formula	symmetry	system	experiment	theory	result
orthorhombic LuZn₃Hf₃F₂₁	Cmc2₁	-	-	PBE0	static k value 6.5
wurtzite CdO	P6₃mc	-	CdO (halite type, Fm-3m): density = 8.21 g/cm³; CdO (rocksalt, Fm-3m): cohesive energy = 3.2 eV per atom	r²SCAN	crystallographic density Dx 6.56 g cm⁻³; decomposition energy (negative if stable) 78 meV per atom; atomisation energy per atom 3.13 eV atom⁻¹
orthorhombic AgMg₂InS₄	Cmmm	-	-	r2SCAN+rVV10	bulk modulus B 83 GPa
trigonal CaLa₅	P3̄m1	-	-	r²SCAN	crystallographic density Dx 5.17 g cm⁻³; atomisation energy per atom 3.61 eV atom⁻¹; DOS at EF 1.36 per eV per atom
(101)-oriented tetragonal Zn₂SnON₂ surface	I4̄m2	-	-	r²SCAN	specific surface energy 1.60 J m⁻²
(011̄2)-oriented rhombohedral ZnHfN₂ surface	R3̄m	-	-	r²SCAN	VBM depth below vacuum 4.85 eV
cubic Ti₃Re	Fm3̄m	-	-	r²SCAN	maximum atomic magnetic moment μ_max 1.08 μ_B; spontaneous magnetization 0.46 T; magnitude of the spin polarization at the Fermi level 19 %; energy gain of the FM state over the most stable alternative spin configuration 38 meV per magnetic atom
(100)-oriented tetragonal Mo₂Tc surface	I4/mmm	-	-	r2SCAN+rVV10	specific surface energy 3.30 J m⁻²
rhombohedral Sr₂AlTa₃O₁₁	R3̄c	-	-	r²SCAN	net magnetic moment μ 0.00 Bohr magnetons per atom
cubic LiAuIn₂	Fm3̄m	-	-	r2SCAN+rVV10	E_f -0.30 eV atom⁻¹
monoclinic Ca₇LaPt₂	C2/m	wavelength: 633, thickness: 10	-	r²SCAN	⟨σ_abs⟩/V over the 400–700 nm band for a small sphere in H₂O 59.9 μm² per μm³; ⟨σ_abs⟩/V over the 700–1350 nm band for a small sphere in H₂O 6.2 μm² per μm³; mean imaginary relative permittivity ε″ due to interband transitions in the 800–2500 nm range 32.8
orthorhombic LuNbO₃	Ima2	-	-	r2SCAN+rVV10	E_f -3.35 eV atom⁻¹
hexagonal ScTiB₄	P6/mmm	spin-orbit: if heavy	-	r²SCAN	electrical resistivity due to phonon scattering at room temperature in the direction of highest conductivity (r²SCAN plus any spin-orbit coupling correction) 6.75 μΩ·cm; ρ_max/ρ_min over directions (r2SCAN, SOC-corrected where applicable) 1.18; phonon-limited resistivity at 77 K from the Ziman formula (r2SCAN, including any spin-orbit correction) 0.16 μΩ·cm; phonon-limited TCR at room temperature 0.561 % per K; Drude relaxation time at room temperature (r2SCAN, with any spin-orbit correction) 24.2 fs; plasma frequency (r2SCAN, with any SOC correction) 5.33 eV
orthorhombic LaZn₂	Imma	-	-	r²SCAN	ω_log 9.1 meV; λL (clean limit, r2SCAN) 75 nm; ξ_clean (r²SCAN) 37 nm; relative width of the superconducting gap distribution on the Fermi surface (r2SCAN functional) 30 %; electron–phonon coupling constant times mean square phonon energy in r2SCAN 119 meV²
Gd2CdO4	Fd-3m	-	-	r²SCAN	cell volume per atom 16.1 Å^3/atom
CuBS2	I-42d	-	-	r²SCAN	E_f -0.45 eV atom⁻¹
cubic Tl₃NbS₄	I4̄3m	-	-	G0W0@r2SCAN, with spin-orbit coupling where it matters, averaged at 300 K, over all directions	⟨me*⟩ (G₀W₀) 1.67 m_e
K2W2O7	P21/c	-	-	G0W0@r2SCAN, before the exciton	calculated fundamental gap from G0W0 without electron–hole interaction 4.44 eV
cubic Ti₈C₆N	Fm3̄m	-	-	r²SCAN	net magnetic moment μ 0.00 Bohr magnetons per atom
tetragonal CuTeBr	P4₁22	-	CuTeBr (I41/amd): optical gap = 1.4 eV (single crystal, 298 K, spectral reflectance)	HSE	calculated E_gap 1.67 eV
monoclinic RbHf₆(CN₂)₂F₂₁	C2/m	-	-	r2SCANh, of the electrons alone, at long wavelengths	refractive index 1.552; refractive index anisotropy (Δn) 0.286
triclinic HgSbF₆	P1̄	-	-	r2SCAN+rVV10	bulk modulus B 20 GPa
tetragonal TcAlSi	P4/nmm	-	-	HSEsol	calculated E_gap 1.36 eV
rutile RhO₂	-	-	-	r²SCAN	energy width of the hyperbolic regime 0.00 eV; C* value in CIELAB colour space 14; lightness in CIE L*a*b* colour space 58; colour coordinate a* 0.00; b* (yellowness/blueness) -14; minimum ħω_p over polarizations 2.93 eV
tetragonal ZnTaNbO₆	P4₂nm	-	-	HSE	cell volume per atom 11.5 Å^3/atom
Si2Te3	R-3m	-	Si2Te3 (P-31c): formation enthalpy = -18.3 kcal/mol (mass spectrometry of vapour)	vdW-DF-cx	E_f 0.03 eV atom⁻¹
Pd5P8S2	P21/c	-	-	r2SCAN+rVV10	cell volume per atom 17.3 Å^3/atom
monoclinic In₄Se₅	C2	temperature: 300	-	Boltzmann equation in r2SCAN+rVV10	mean κ_lat at room temperature obtained by solving the phonon Boltzmann equation with r2SCAN force constants 0.96 W/m·K; mean relative phonon linewidth at room temperature (BTE, r2SCAN) 7.95 %; proportion of κL due to wave-like phonon tunnelling at room temperature (Boltzmann equation, r2SCAN) 15.25 %
V3C8O6	P-31m	-	-	r2SCAN, for the best-conducting or the mean polarisation	lowest plasmon resonance energy (max-conductivity or avg. polarization) 1.66 eV
tetragonal Ba₄PtP₂	I4̄2d	temperature: 600, bands: hse06, carriers: electrons, doping: 19	-	strained cells' stresses (r2SCAN+rVV10)	AMSET input longitudinal modulus 64 GPa
(010)-oriented monoclinic ordered Cd₀.₅Zn₀.₅As₂ surface	P2₁/c	-	-	r2SCAN+rVV10	specific surface energy 0.66 J m⁻²
triclinic HgI₂Cl	P1	-	-	rev-vdW-DF2	E_f -0.34 eV atom⁻¹